First-principles data

Compound  Space group  Case  Functional  Result
CoZn  Pm-3m  no spin  r²SCAN  calculated density 9.07 g cm⁻³; cohesive energy (E_coh) 2.92 eV per atom; DOS at the Fermi level 0.978 per eV per atom
TlSn2Br5  I4/mcm  (102) surface  r²SCAN+rVV10  surface energy per unit area 0.21 J/m2
Ti4GeB4N  P63/mmc  (10-17) surface  r²SCAN  surface energy per unit area 2.46 J/m2
Hf3Si2  P4/mbm  -  r²SCAN  bulk modulus B0 150 GPa